| formula | system | theory | remark | result |
|---|---|---|---|---|
| InGaZnO4 (amorphous) | O atom (bonded to 2 In, 1 Ga and 1 Zn; 2.95 Å from the defect) at interstitial H (charge -1; as H on metal; nearest metals Zn at 1.6 Å, Zn at 1.8 Å, Ga at 2.6 Å, Zn at 2.7 Å and In at 3.2 Å) | HSE06 on r2SCAN geometries | such values missed their lab check; a learned potential made the glass; usually not the lowest form at this charge | oxygen-17 quadrupolar coupling C_Q 2.10 MHz |
| amorphous In-Ga-Zn oxide (In:Ga:Zn = 1:3:6) | O atom (bonded to 2 Ga and 1 Zn; 2.98 Å from the defect) at an O vacancy (charge 0; the missing O was bonded to 1 In, 2 Ga and 1 Zn; nearest metals Ga at 1.6 Å, Ga at 1.7 Å, Zn at 1.8 Å, In at 2.8 Å and Ga at 3.2 Å) | DFT (r2SCAN) | such values missed their lab check; a learned potential made the glass | oxygen-17 quadrupolar coupling C_Q 4.80 MHz; electric field gradient asymmetry parameter 0.28 |
| amorphous oxide with a metal composition of In:Ga:Zn = 10:1:1 | O atom (bonded to 4 In; 3.90 Å from the defect) at interstitial H (charge +1; as a hydroxyl; nearest metals Ga at 2.4 Å, In at 2.6 Å, In at 2.9 Å, In at 3.1 Å and In at 3.3 Å) | HSE06 on r2SCAN geometries | such values missed their lab check; a learned potential made the glass; includes a lasting rearrangement of the glass | oxygen-17 quadrupolar coupling C_Q 2.08 MHz |
| amorphous oxide with a metal composition of In:Ga:Zn = 4:2:3 | O atom (bonded to 3 In and 1 Zn at 2.11 to 2.21 Å), defect-free, quenched sample 2 | DFT (r2SCAN) | such values missed their lab check; a learned potential made the glass | oxygen-17 quadrupolar coupling C_Q -3.31 MHz; electric field gradient asymmetry parameter 0.50 |
| In2O3 (amorphous) | O atom (bonded to 4 In; 2.90 Å from the defect) at an O vacancy (charge 0; the missing O was bonded to 3 In; nearest metals In at 1.5 Å, In at 1.8 Å, In at 3.0 Å, In at 3.6 Å and In at 3.7 Å) | LAK on r2SCAN geometries | such values missed their lab check; a learned potential made the glass | oxygen-17 quadrupolar coupling C_Q 2.70 MHz |
| amorphous oxide with a metal composition of In:Ga:Zn = 1:1:2 | O atom (bonded to 2 Ga and 1 Zn; 3.72 Å from the defect) at an O vacancy (charge 0; the missing O was bonded to 1 In, 1 Ga and 2 Zn; nearest metals Zn at 1.8 Å, Ga at 2.1 Å, In at 2.5 Å, Zn at 2.6 Å and Zn at 2.9 Å) | DFT (r2SCAN) | such values missed their lab check; a learned potential made the glass | oxygen-17 quadrupolar coupling C_Q 4.35 MHz; electric field gradient asymmetry parameter 0.43 |
| amorphous oxide with a metal composition of In:Ga:Zn = 3:1:2 | O atom (bonded to 1 In, 2 Ga and 1 Zn at 1.87 to 2.63 Å), defect-free, quenched sample 4 | LAK on r2SCAN geometries | such values missed their lab check; a learned potential made the glass | oxygen-17 quadrupolar coupling C_Q 4.05 MHz |
| amorphous In-Ga oxide (In:Ga = 1:5) | O atom (bonded to 1 In and 2 Ga; 2.55 Å from the defect) at interstitial H (charge -1; as H on metal; nearest metals Ga at 1.7 Å, In at 2.3 Å, Ga at 2.5 Å, In at 2.8 Å and In at 3.1 Å) | HSE06 on r2SCAN geometries | such values missed their lab check; a learned potential made the glass; usually not the lowest form at this charge | oxygen-17 quadrupolar coupling C_Q 3.81 MHz |
| amorphous In-Ga-Zn oxide (In:Ga:Zn = 2:2:1) | O atom (bonded to 2 In, 1 Ga and 1 Zn at 1.86 to 2.23 Å), defect-free, quenched sample 1 | HSE06 on r2SCAN geometries | such values missed their lab check; a learned potential made the glass | oxygen-17 quadrupolar coupling C_Q 0.95 MHz |
| amorphous oxide with a metal composition of In:Ga:Zn = 5:1:6 | O atom (bonded to 3 In and 1 Ga; 3.99 Å from the defect) at interstitial H (charge -1; as H on metal; nearest metals Zn at 1.7 Å, Zn at 1.8 Å, In at 2.6 Å, In at 2.9 Å and Ga at 3.0 Å) | HSE06 on r2SCAN geometries | such values missed their lab check; a learned potential made the glass; usually not the lowest form at this charge | oxygen-17 quadrupolar coupling C_Q -4.86 MHz |
| amorphous In-Zn oxide (In:Zn = 1:3) | O atom (bonded to 1 In and 3 Zn; 3.97 Å from the defect) at interstitial H (charge +1; as a hydroxyl; nearest metals Zn at 2.4 Å, Zn at 2.4 Å, Zn at 2.5 Å, Zn at 2.9 Å and Zn at 2.9 Å) | HSE06 on r2SCAN geometries | such values missed their lab check; a learned potential made the glass | oxygen-17 quadrupolar coupling C_Q 1.52 MHz |